Within MS2, Mo4AlCrN6 [#146] is found to have a volume per atom of 9.4 Å³/atom.

PbSi3C4 [#215] was studied in PET-MAD-S 1.6 (machine-learned potential), where its volume per atom equals 12.1 Å³/atom.

Within PBEsol, LiAuSn2 [#164] is found to have a volume per atom of 21.8 Å³/atom.

Within PBE, ordered Si0.5Ge0.5 [#51] is found to have a volume per atom of 22.0 Å³/atom.